{"compound": "rhombohedral CrSe₂", "space_group": "R3m, no. 160", "system": "at 300 kelvin", "method": "r2SCAN+rVV10", "grain-interior phonon thermal conductivity parallel to a at 100 nm grain size [W/mK]": 19, "lattice thermal conductivity along the b axis within a single 100 nm grain [W/mK]": 19, "c-axis lattice thermal conductivity of a single 100 nm grain [W/mK]": 0.98}
{"compound": "rhombohedral Nb₃O₆Zr", "space_group": "R-3, no. 148", "system": "at 300 kelvin", "method": "r²SCAN", "κ_ph ∥ a [W/mK]": 12, "κ_L along b [W/mK]": 12, "phonon thermal conductivity parallel to c [W/mK]": 14}
{"compound": "trigonal Mo₂SSe₃", "space_group": "P3m1, no. 156", "method": "r2SCAN+rVV10", "u_rms of Mo along c at 298 K [Å]": 0.077, "rms thermal displacement of Mo atoms normal to the c axis at 298 K [Å]": 0.061, "u_rms of Se along c at 298 K [Å]": 0.080, "rms thermal displacement of Se atoms normal to the c axis at 298 K [Å]": 0.072, "u_rms of S along c at 298 K [Å]": 0.081, "rms thermal displacement of S atoms normal to the c axis at 298 K [Å]": 0.075}
{"compound": "hexagonal BaP", "space_group": "P-62m, no. 189", "method": "r²SCAN", "ordinary refractive index": 2.540, "refractive index for light polarized along the c axis": 2.919}
{"compound": "orthorhombic Ag₂S₂SnTe", "space_group": "Cmc2₁, no. 36", "method": "r2SCAN+rVV10 and r2SCAN", "remark": "signs depend on the cell's orientation", "piezoelectric constant d15 [pC/N]": -8.9, "piezoelectric constant d24 [pC/N]": -16.5, "piezoelectric constant d31 [pC/N]": -3.7, "piezoelectric constant d32 [pC/N]": -8.2, "piezoelectric constant d33 [pC/N]": 9.0}
{"compound": "Hf3SiO8", "space_group": "P-43m", "method": "r²SCAN", "ε_s": 18}
{"compound": "monoclinic KNaO₃Ti", "space_group": "C2/c, no. 15", "method": "r²SCAN", "ε_s": 10}
{"compound": "monoclinic O₂Se₂SnSr₂", "space_group": "C2/m, no. 12", "method": "r²SCAN", "c_v at 298 K [J g⁻¹ K⁻¹]": 0.324}